Within r²SCAN, Hg2Zn3CdSe6 (space group P1) is found to have a hole conductivity effective mass (directional harmonic mean) of 0.181 m_e, a maximum phonon frequency at Γ (simulation cell) of 215.2 1/cm and a ΔE_mix vs. Cc HgZn2Se3 and Cc HgCd2Se3 of 5.316 meV/atom.
Within r²SCAN, CaMgSi3 (space group Pmn21) is found to have a cell volume per atom of 22.5 A^3/atom.
rhombohedral ScAgSSe (space group R-3m) was studied in MACE-MPA-0 (machine-learned potential), where its enthalpy of formation equals -1.07 eV per atom.
Within r²SCAN, tetragonal Co2WAl (space group P4/mmm) is found to have a Debye temperature from elastic wave velocities of 530.4 K.
tetragonal PbSiGe6 (space group I-4) was studied in DFT-LDA (remark: doubtful: it includes the strain energy of another functional's geometry), where its enthalpy of formation equals 0.10 eV per atom.
Within GGA-PBEsol, PtPd2In (space group P4/mmm) is found to have a compression modulus of 191 GPa.
ZrTaNb2Ge2 (space group P4mm) was studied in HSE, where its calculated VBM–CBM gap equals 0.00 eV.
SrAgPO4 (space group I-4) was studied in r2SCAN+D3(BJ), where its calculated Eg^dir equals 3.056 eV.
Within rVV10, trigonal HfVSe3Te (space group P3m1) (lattice parameters set to HfSnSe3Te values) is found to have a mean distance to the closest neighbouring atom of 2.709 angstrom and a mean distance between the vanadium site and the 6 closest atoms of 2.634 angstrom.
rhombohedral Ga7As4Sb3 (space group R3m) was studied in HISS, where its conduction-band effective mass equals 0.06 m_e.
orthorhombic Y3GaO6 (space group Cmc21) was studied in HSE, where its first-shell Ga bond distance (max.) equals 1.865 angstrom.
trigonal In3AlP2As2 (space group P3m1) (-4.5% uniaxial strain parallel to [1-100]) was studied in CHGNet 0.3.0 (machine-learned potential), where its cell volume per atom equals 25.7 A^3/atom.